First-principles data

DFT (r2SCAN) gives AuO2Sc (R-3m, rhombohedral) (temperature: 300) a c-axis lattice thermal conductivity at 300 K from the Boltzmann transport equation with r2SCAN of 21.97 W/m·K.